Simulation summary

When the (0001) surface of D019 WCo3 (P63/mmc) (8.2 Å film) is calculated with DFT-r2SCAN (remark: doubtful: it includes the strain energy of another functional's geometry), the surface energy is 2.84 J/m2. When the (11$\bar{2}$0) surface plane of Mg$_{2}$NiZnSn$_{2}$ (#160) (8.7 Å film) is calculated with DFT (LDA) (remark: doubtful: it includes the strain energy of another functional's geometry), the surface energy is 1.17 J/m2. When the (110) surface plane of Cr (#229) (4.0 Å film) is calculated with optB88-vdW (remark: doubtful: it includes the strain energy of another functional's geometry), the surface energy is 3.29 J/m2. In the lab, Cr (Im-3m) shows a mean surface energy of 2.3 J/m² (solid-vapor, at the melting point). We ran DFT (LDA) on the (010) surface of Ca2Ge (Pnma) (4.8 Å film) (remark: doubtful: it includes the strain energy of another functional's geometry) and found that its surface energy is 0.77 J/m2. We ran optB88-vdW on the (001) surface of Ru2Rh (Cmcm) (10.7 Å film) (remark: doubtful: it includes the strain energy of another functional's geometry) and found that its surface energy is 2.68 J/m2. We ran r²SCAN+rVV10 on the (11-20) surface of ilmenite NaBiO3 (R-3) (11.2 Å film) and found that its surface energy is 1.17 J/m2. We ran AM05 on the (010) surface of Li2PdO2 (Immm) (3.8 Å film) (remark: doubtful: it includes the strain energy of another functional's geometry) and found that its surface energy is 0.73 J/m2. We ran DFT-PBE on the (111) surface plane of Cu3Au-type MnNi$_{3}$ (8.2 Å film) and found that its surface energy is 2.03 J/m2. We ran DFT-PBEsol on the (001) surface plane of scheelite LuVO$_{4}$ (8.2 Å film) and found that its surface energy is 0.77 J/m2. When the (0001) surface plane of hexagonal ZnTiO$_{3}$ (13.8 Å film) is calculated with DFT-r2SCAN, the surface energy is 0.73 J/m2. We ran optB88-vdW on the (11$\bar{2}$0) surface plane of In$_{2}$GaAlN$_{4}$ (#156) (8.4 Å film) (remark: doubtful: it includes the strain energy of another functional's geometry) and found that its surface energy is 1.48 J/m2. We ran PET-OMat-S (machine-learned potential) on the (001) surface of SnC (Fm-3m) (11.9 Å film) and found that its surface energy is 0.67 J/m2.